First-principles data

| compound | space group | system | functional | remark | work function Φ [eV] | measured |
|---|---|---|---|---|---|---|
| orthorhombic Sc2IrCoGa4 intermetallic | Amm2 | (0 1 0) surface plane, slab thickness = 8.1 Å | BLYP | - | 3.69 | - |
| V2Pt | Fmmm | (001) surface, 5.9 Å film | MGGAC | doubtful | 5.02 | - |
| tetragonal Ta2WCu intermetallic | P4/mmm | (1 1 0) surface plane, slab thickness = 9.2 Å | r2SCAN+SOC | - | 4.80 | - |
| NiI3 | R-3 | sheet, 2 layers | rVV10 | - | 5.61 | - |
| trigonal CoPt2Ni3 intermetallic | P-3m1 | (10-10) surface plane, slab thickness = 6.8 Å | r2SCAN+rVV10 | - | 4.98 | - |
| tetragonal Ca5Mg4Al intermetallic | P4/mmm | (1 0 1) surface plane, slab thickness = 7.6 Å | HSE06 | - | 2.90 | - |
| monoclinic TaAu5 intermetallic | C2/m | (1 1 0) surface plane, slab thickness = 8.3 Å | HSE06 | - | 4.95 | - |
| tetragonal ordered Hf0.5Zr1.5Au (1 1 0) | P4mm | slab thickness = 4.6 Å | HSE06 | - | 4.07 | - |
| TiAl2 | Pmmn | (100) surface, 6.2 Å film | LDA | - | 3.89 | - |
| trigonal CaLa2Te3 (calcium lanthanum telluride) | P-3m1 | (10-10) surface plane, slab thickness = 3.9 Å | v2-sregTM | - | 3.80 | - |
| rhombohedral Sc4HfAl2 intermetallic | R-3m | (0001) surface plane, slab thickness = 14.5 Å | optB88-vdW | - | 2.88 | - |
| SrCu4Sn2 | I4/mcm | (101) surface, 14.0 Å film | rev-vdW-DF2 | - | 3.96 | - |
| CrCo3 intermetallic | - | (0001) film, t ≈ 8 Å, outermost Co atoms replaced with Ni | r²SCAN | doubtful: the cells may be in different spin or electronic states, so their differences needn't come from the stated change | 4.64 | - |
| FeNi2 intermetallic | - | (001) film, t ≈ 9 Å, outermost Fe atoms replaced with Pt | HSE06 | doubtful | 4.70 | - |
| Sc5AsSe5 | C2/m | (100) surface, 5.7 Å film | r2SCAN+D3(BJ)-ATM+SOC | - | 3.78 | - |
| hexagonal Ag3Cu intermetallic | P-6m2 | (11-20) surface plane, slab thickness = 4.2 Å | r²SCAN | doubtful | 4.28 | - |
| tetragonal UFe2Si2 (uranium iron silicide) | I4/mmm | (1 0 0) surface plane, slab thickness = 7.8 Å | r²SCAN | doubtful | 4.17 | - |
| La3Pt2NiIn3 | P-62m | (10-10) surface, 13.1 Å film | PBEsol | - | 2.87 | - |
| rhombohedral BaPt3 intermetallic | R-3m | (11-20) surface plane, slab thickness = 6.8 Å | optPBE-vdW | - | 4.08 | - |
| hexagonal Ca3PtGa3Sn2 intermetallic | P-62m | (10-10) surface plane, slab thickness = 18.7 Å | r2SCAN+SOC | - | 3.36 | - |
| hexagonal Sc2CoAl3 intermetallic | P63/mmc | (10-10) surface plane, slab thickness = 4.5 Å | HSE06 | - | 3.57 | - |
| RhAuCuZn | F-43m | (110) surface, 10.6 Å film | PBEsol | - | 4.95 | - |
| TiNi2Cu | Pmmn | (001) surface, 8.7 Å film | PBEsol | - | 4.26 | - |
| rhombohedral BaLaTe2 (barium lanthanum telluride) | R-3m | (11-20) surface plane, slab thickness = 9.3 Å | PBEsol | - | 2.74 | - |
| cubic Nb4SbSe8 (0 0 1) | F-43m | slab thickness = 10.6 Å | HSE06 | - | 5.02 | - |
| CoCr2Te4 (cobalt chromium telluride) | - | (001) film, approximately 12 Å thick, indexed in the ordered unit cell, with Se on the outermost Te sites | HSE06 | - | 4.96 | - |
| monoclinic PtNiZn3 intermetallic | C2/c | (0 0 1) surface plane, slab thickness = 8.6 Å | r2SCAN+rVV10 | - | 4.90 | - |
| cubic vanadium metal (V) | Fd-3m | (0 0 1) surface plane, slab thickness = 8.0 Å | v2-sregTM | - | 3.70 | V (Im-3m): work function = 4.11 eV (mean of literature values) |
| rhombohedral CaMgAu2 intermetallic | R-3m | (11-20) surface plane, slab thickness = 9.3 Å | PBEsol+D3(BJ) | - | 3.73 | - |
| tetragonal AgCuAl intermetallic | I4mm | (1 0 0) surface plane, slab thickness = 7.8 Å | r2SCAN+D3(BJ) | - | 4.11 | - |
| hexagonal Co2Ni2InSb (cobalt nickel indium antimonide) | P-6m2 | (11-20) surface plane, slab thickness = 8.5 Å | HSE06 | not the ground state; doubtful | 4.49 | - |
| La5NS4 | R-3m | (11-20) surface, 7.9 Å film | r²SCAN | - | 2.02 | - |